At the BEEF-vdW on rev-vdW-DF2 geometries level, an ordered monolayer of the thiol C7H8S (R-SH → RS* + ½ H2, R = benzyl) on pristine Au(111) (3.43 molecules per nm², 1 per cell) (remark: this kind of calculation missed its lab check; without the metal adatoms that real thiolates bind; such changes were mostly too negative; without the herringbone reconstruction) shows a work function change upon coating of -1.08 eV.

According to harmonic transition-state theory on rev-vdW-DF2, the reaction Al(CH3CH(CH2)CH3)(acac)* → Al(CH3CH(CH2)CH3)* + acac* on Al-terminated θ-CuAl2(001) (acac: acetylacetonate) (remark: this method missed its lab check on barriers; DFT didn't follow the whole path) has a log10(kf/s⁻¹) at 200 °C of 3.8, a log10(kf/s⁻¹) at 300 °C of 5.4 and a log10(kf/s⁻¹) at 400 °C of 6.6.

According to r²SCAN, monoclinic (P21/c) Hf0.5Zr0.5O2 with Al on 3.12% and Sc on 3.12% of cation sites and compensating vacancies on 1.56% of O sites (stress-free, one quasi-random Hf15Zr15AlScO63 cell) has a direction-averaged clamped-strain static permittivity of 18.7, a smallest principal value of εr^S (static) of 15.9, an intermediate principal static dielectric constant (strain-clamped) of 19.6 and a highest principal static relative permittivity at constant strain of 20.6.

At the harmonic transition-state theory on RPBE//rev-vdW-DF2 level, O* + HCl* → Cl* + OH* on Rh(211) (remark: a reactant or product has no intact minimum) shows a log10 of the backward rate constant in site⁻¹ s⁻¹ at 300 °C and unit coverages of -2.4.

According to HSE06, orthorhombic Al6Re (Cmcm) (remark: not checked against measurements) has a G/A (ballistic) across (001) of 0.315 ×10¹⁵ S/m², a G/A (ballistic) across (100) of 0.175 ×10¹⁵ S/m², a G/A (ballistic) across (010) of 0.273 ×10¹⁵ S/m², a G/A (ballistic) across (110) of 0.227 ×10¹⁵ S/m², a G/A (ballistic) across (101) of 0.236 ×10¹⁵ S/m² and a G/A (ballistic) across (011) of 0.274 ×10¹⁵ S/m².

At the ωB97M-V//PBE0-D3(BJ) level, the gas-phase reaction Sc(OEt)3 → ScH(OEt)2 + MeCHO (remark: not checked against measurements) shows a ΔH_rxn at 298 K of 235.7 kJ mol⁻¹, a Gibbs energy change on reaction at 298 K and 1 bar of 192 kJ mol⁻¹, a Gibbs energy change on reaction at 500 K and 1 bar of 158 kJ mol⁻¹ and a Gibbs energy change on reaction at 700 K and 1 bar of 125 kJ mol⁻¹.

At the PBEsol (partly with r2SCAN force constants) + T-matrix and Boltzmann transport level, hafnium-site sodium (NaHf) in monoclinic hafnium(IV) oxide (charge -3, no free-carrier scattering, 1e20 defects/cm³, averaged over directions) (remark: the same calculation in r2SCAN missed its lab check on dopants that give free carriers; the host's anharmonic force constants fit less well than usual) shows a κ_lat at 300 K with the defects modeled as pure mass disorder of 12.3 W m⁻¹ K⁻¹.

At the HISS level, interstitial cadmium (Cd_i) in Si (elemental silicon) (net spin 1 μB at charge +1 and 0 μB at charge 0, in a metastable form at charge 0) (remark: one charge is never the lowest (negative U); such values missed their lab check) shows an Eem^vert (e⁻ capture, initial q = +1) of 0.23 eV, an optical ionization energy (vertical) for electron detrapping from charge 0 of 0.24 eV, a photon energy of vertical emission on hole capture at charge 0, if radiative of 1.17 eV and a vertical hole photoionization energy of the defect in charge state +1 of 1.19 eV.